{"formula": "cubic AlLa₃O", "sg": "No. 221", "case": "constrained to the La₃SnO lattice", "xc": "HISS", "remark": "doubtful", "density of states within about 0.2 eV of the Fermi level [states/eV per atom]": 0.397}
{"formula": "tetragonal InAg₂Y₃", "sg": "No. 123", "xc": "optB88-vdW", "density of states within about 0.2 eV of the Fermi level [states/eV per atom]": 0.820}
{"formula": "Sc2Au2CuZnAl2", "sg": "P-4m2", "xc": "DFT (LDA)", "density of states within about 0.2 eV of the Fermi level [states/eV per atom]": 0.244}
{"formula": "tetragonal Rh₂BaP₂", "sg": "No. 139", "xc": "DFT (PBEsol)", "density of states within about 0.2 eV of the Fermi level [states/eV per atom]": 0.630, "shear modulus (Hill average) [GPa]": 53.52, "Young's modulus (Hill average) [GPa]": 135.6, "elastic constant C11 [GPa]": 191.2, "elastic constant C12 [GPa]": 78.32, "elastic constant C13 [GPa]": 59.16}
{"formula": "Ag2TlBSe4", "sg": "I-4", "xc": "DFT (PBEsol)", "density of states within about 0.2 eV of the Fermi level [states/eV per atom]": 0.067, "shear modulus (Hill average) [GPa]": 15.97, "Young's modulus (Hill average) [GPa]": 44.09, "elastic constant C11 [GPa]": 78.83, "elastic constant C12 [GPa]": 54.01, "elastic constant C13 [GPa]": 53.75}
{"formula": "Pd2Ni", "sg": "I4/mmm", "case": "+1% uniaxial strain along [001]", "xc": "DFT (PBEsol)", "density of states within about 0.2 eV of the Fermi level [states/eV per atom]": 1.539, "mean Fermi velocity [10⁵ m/s]": 2.889, "spin polarisation near the Fermi level [%]": -69.35, "largest spin moment on one atom [μB]": 0.867, "energy relative to the unstrained cell [meV/atom]": 0.439, "uniaxial stress, positive in tension [GPa]": 1.049}
{"formula": "tetragonal InSrRb₂", "sg": "No. 123", "case": "constrained to the Ba₂SrIn lattice", "xc": "r2SCAN+SOC", "remark": "doubtful", "density of states within about 0.2 eV of the Fermi level [states/eV per atom]": 1.054, "mean Fermi velocity [10⁵ m/s]": 2.484}
{"formula": "Y2LuGaN", "sg": "P4/mmm", "case": "on the lattice of Y2ScGaN", "xc": "DFT (PBEsol)", "density of states within about 0.2 eV of the Fermi level [states/eV per atom]": 0.359, "Drude plasma energy (mean over directions) [eV]": 3.443, "Drude plasma energy (in the basal plane) [eV]": 3.517, "Drude plasma energy (along c) [eV]": 3.290, "resistivity times mean free path, ρλ (mean over directions) [10⁻¹⁶ Ω m²]": 20.63, "resistivity times mean free path, ρλ (in the basal plane) [10⁻¹⁶ Ω m²]": 19.80}
{"formula": "Nb3W2", "sg": "I4/mmm", "xc": "r2SCAN-L", "density of states within about 0.2 eV of the Fermi level [states/eV per atom]": 0.875}
{"formula": "cubic CuPd₂Zn", "sg": "No. 225", "case": "+1.6% biaxial (110) strain at constant perpendicular cell length", "xc": "DFT (PBEsol)", "density of states within about 0.2 eV of the Fermi level [states/eV per atom]": 0.180, "mean Fermi velocity [10⁵ m/s]": 9.291, "energy relative to the unstrained cell [meV/atom]": 8.255, "mean in-plane stress, positive in tension [GPa]": 5.922}
{"formula": "Pd5Hg", "sg": "Cmmm", "xc": "r2SCAN+SOC", "density of states within about 0.2 eV of the Fermi level [states/eV per atom]": 1.134}
{"formula": "tetragonal In₂ScBa", "sg": "No. 123", "xc": "WC", "density of states within about 0.2 eV of the Fermi level [states/eV per atom]": 0.773, "mean Fermi velocity [10⁵ m/s]": 3.806}
{"formula": "Lu3N2", "sg": "P-3m1", "case": "on the lattice of Sc3N2", "xc": "optB88-vdW", "density of states within about 0.2 eV of the Fermi level [states/eV per atom]": 0.246}
{"formula": "monoclinic CoPdSi₂", "sg": "No. 4", "xc": "mBEEF", "density of states within about 0.2 eV of the Fermi level [states/eV per atom]": 0.405}
{"formula": "tetragonal Ag₃Au₂", "sg": "No. 139", "case": "under an applied pressure of 3 GPa", "xc": "DFT (LDA)", "density of states within about 0.2 eV of the Fermi level [states/eV per atom]": 0.277}
{"formula": "orthorhombic NbMoVC₃", "sg": "No. 44", "xc": "DFT (r2SCAN)", "density of states within about 0.2 eV of the Fermi level [states/eV per atom]": 0.525, "Drude plasma energy (mean over directions) [eV]": 5.833, "resistivity times mean free path, ρλ (mean over directions) [10⁻¹⁶ Ω m²]": 7.529}